First-principles data

compound; case; method; remark; result
amorphous InGaZnO_x (In/Ga/Zn molar ratio 2/1/3); "O atom (bonded to 2 In and 2 Zn; 3.58 Å from the defect) at an O vacancy with one H 2.2 Å away (charge -1; as H on metal; the missing O was bonded to 1 Ga and 2 Zn; the metals nearest to the vacant site are In at 1.6 Å, In at 1.8 Å, Ga at 2.5 Å, Zn at 2.6 Å and Zn at 3.2 Å)"; DFT-r2SCAN; "such values missed their lab check; a learned potential made the glass; the structure isn't a minimum in HSE06; metals trap two of the electrons, and in HSE06 such forms are almost never as stable as charge +1; includes a lasting rearrangement of the glass"; "¹⁷O quadrupolar coupling constant C_Q 1.61 MHz; EFG asymmetry parameter η 0.31"
a-Ga-Zn-O (cation ratio Ga:Zn = 2:1); "O atom (bonded to 3 Ga and 1 Zn; 3.00 Å from the defect) at interstitial H (charge -1; as a hydroxyl; nearest metals Zn at 2.3 Å, Ga at 2.4 Å, Ga at 2.5 Å, Ga at 2.7 Å and Ga at 2.8 Å)"; LAK on r2SCAN geometries; "such values missed their lab check; a learned potential made the glass; metals trap two of the electrons; includes a lasting rearrangement of the glass"; ¹⁷O quadrupolar coupling constant C_Q 3.20 MHz
amorphous InGaZnO_x (In/Ga/Zn molar ratio 1/3/6); O atom (bonded to 3 Ga at 1.89 to 1.90 Å), quenched sample no. 7, free of defects; r2SCAN with semicore states; "such values missed their lab check; a learned potential made the glass"; ¹⁷O quadrupolar coupling constant C_Q 6.13 MHz
amorphous InGaZnO_x (In/Ga/Zn molar ratio 5/1/6); O atom (bonded to 2 In and 2 Zn at 1.97 to 2.31 Å), quenched sample no. 5, free of defects; LAK on r2SCAN geometries; "such values missed their lab check; a learned potential made the glass"; ¹⁷O quadrupolar coupling constant C_Q -2.34 MHz